When a neutral F interstitial in SrMn2F6 [P-31m] (27-atom cell) is calculated with RS-DDH, the total magnetic moment per cell is 29 Bohr magnetons and the largest single-site spin moment (m_max) is 4.505 Bohr magnetons.
When a neutral Li interstitial in BaAl2S2Se2 [Cccm] (42-atom cell) is calculated with DFT-PBEsol (remark: doubtful: the moment doesn't fit the electron count, so bands are partly filled on this k-mesh), the total magnetic moment per cell is 0.516 Bohr magnetons and the largest single-site spin moment (m_max) is 0.048 Bohr magnetons.
We ran DFT-PBEsol on a neutral fluorine vacancy in matlockite-type BaFCl [P4/nmm, No. 129] (24-atom simulation cell) and found that its total magnetic moment per cell is 0.999 Bohr magnetons and its largest single-site spin moment (m_max) is 0.032 Bohr magnetons.
When neutral aluminum on the arsenic site in AlIn3P2As2 [C2, No. 5] (32-atom simulation cell) is calculated with DFT-PBEsol (remark: doubtful), the total magnetic moment per cell is 0.206 Bohr magnetons and the largest single-site spin moment (m_max) is 0.037 Bohr magnetons.
When a lead-on-thallium substitution (6-fold site) in MoTl2O4 [C2, No. 5] (on 1 of 8 sublattice sites) is calculated with DFT-r2SCAN, the total magnetic moment per cell is 1 Bohr magnetons and the largest single-site spin moment (m_max) is 0.143 Bohr magnetons.
We ran MS-PBEl on a nitrogen-on-oxygen substitution (5-fold site) in orthorhombic perovskite NbKO3 (on 1 of 24 sublattice sites) and found that its total magnetic moment per cell is 1 Bohr magnetons and its largest single-site spin moment (m_max) is 0.521 Bohr magnetons.
We ran DFT (LDA) on Na substituting for Al in AlSb [F-43m] (1 in 16) (remark: doubtful: the moment doesn't fit the electron count, so bands are partly filled on this k-mesh) and found that its total magnetic moment per cell is 0.889 Bohr magnetons and its largest single-site spin moment (m_max) is 0.064 Bohr magnetons.
When Al substituting for Zn in MgCd2ZnTe4 [Pm] (1 in 4) is calculated with DFT-HSE06 (remark: doubtful), the total magnetic moment per cell is 0.000 Bohr magnetons and the largest single-site spin moment (m_max) is 0.000 Bohr magnetons.
We ran HISS on an oxygen-on-nitrogen substitution (site 1 of 3) in Cr2Hf3C2N3 [R3m, No. 160] (on 1 of 12 sublattice sites) and found that its total magnetic moment per cell is 21.88 Bohr magnetons and its largest single-site spin moment (m_max) is 2.686 Bohr magnetons.
We ran GAM on a neutral Cu vacancy in a sheet of CuGeO3 (30-atom cell) (remark: not the ground state) and found that its total magnetic moment per cell is 3 Bohr magnetons and its largest single-site spin moment (m_max) is 0.503 Bohr magnetons.
When a neutral interstitial hydrogen atom in IrMgRbCl6 [P312, No. 149] (27-atom simulation cell) is calculated with DFT (LDA), the total magnetic moment per cell is 1 Bohr magnetons and the largest single-site spin moment (m_max) is 0.453 Bohr magnetons.
We ran BEEF-vdW on Sb substituting for Se in AgCd2GaSe4 [I-42m] (1 in 16) (remark: doubtful: the moment doesn't fit the electron count, so bands are partly filled on this k-mesh) and found that its total magnetic moment per cell is 0.809 Bohr magnetons and its largest single-site spin moment (m_max) is 0.169 Bohr magnetons.